Computed values

crystal & symmetry & system & theory & D(E) averaged from about 0.2 eV below to about 0.2 eV above E$_{F}$ [states/eV per atom] \\
\hline
Y$_{5}$AuCu$_{4}$ & P4/mmm, #123 & (1 1 0)-oriented surface, 9.8 Å thick film & DFT-HSE06 & 0.726 \\